First-principles data

[DFT-r2SCAN] W₂C in Pbcn, substitutional Cl impurity at the C site, substitution level 1/8: density of states within about 0.4 eV of the Fermi energy = 0.463 states/eV per atom
[SCAN] HfTi₂N₃ in C2/c: density of states within about 0.4 eV of the Fermi energy = 0.393 states/eV per atom
[DFT-PBEsol] Ir₂NiSi₆ in C2/m, neutral missing Ni atom, supercell of 36 atoms: density of states within about 0.4 eV of the Fermi energy = 0.289 states/eV per atom
[DFT (LDA)] TiMoS₄ in P-6m2, neutral Mo-on-Ti antisite defect, supercell of 24 atoms: density of states within about 0.4 eV of the Fermi energy = 0.342 states/eV per atom
[optB88-vdW] Ni₂Cu₃Al₅ in Cm, substitutional Co impurity at the Ni site (12-fold site), 16.7% Co substitution: density of states within about 0.4 eV of the Fermi energy = 0.320 states/eV per atom
[optB88-vdW] 4H(b)-TaSe₂: density of states within about 0.4 eV of the Fermi energy = 0.566 states/eV per atom
[GFN1-xTB (tight binding)] Ge₃C in P-4m2: density of states within about 0.4 eV of the Fermi energy = 0.084 states/eV per atom, mixing energy relative to C and Ge in the Fd-3m structure = 783.0 meV/atom
[DFT-r2SCAN] TiMoSi4 in F222: density of states within about 0.4 eV of the Fermi energy = 0.323 states/eV per atom
[DFT-PBE] hexagonal WN in P-6m2, neutral interstitial C, supercell of 36 atoms: density of states within about 0.4 eV of the Fermi energy = 0.472 states/eV per atom
[DFT-PBEsol] orthorhombic CrB, neutral missing Cr atom, supercell of 24 atoms: density of states within about 0.4 eV of the Fermi energy = 0.619 states/eV per atom
[GFN1-xTB (tight binding)] NbWSe₄ in P-6m2, substitutional Bi impurity at the W site, substitution level 1/4 (remark: doubtful: it relaxed to a cell whose proportions differ from the given one's by over 8%): density of states within about 0.4 eV of the Fermi energy = 0.694 states/eV per atom
[DFT-PBEsol] dyscrasite (Ag₃Sb) in Pmm2, substitutional Zn impurity at the Ag site (site 3 of 3), 4.17% Zn substitution: density of states within about 0.4 eV of the Fermi energy = 0.276 states/eV per atom